Compound & Space group & Case & Method & Remark & Result \\
\hline
Y$_2$CrAgC & P4/mmm & Zn-on-Ag substitution (ZnAg), 1 out of 6 & PBEsol+DMFT & - & largest lasting moment of a d shell in the paramagnet 2.559 μB; largest instantaneous moment of a d shell 3.003 μB \\
Ta$_2$MoAlN$_2$ & P2$_1$/m & Ti-on-Ta substitution (TiTa) (site 1 of 2), 1 out of 8 & r²SCAN+SOC & doubtful: it includes the strain energy of another functional's geometry & substitution energy -1.5 eV \\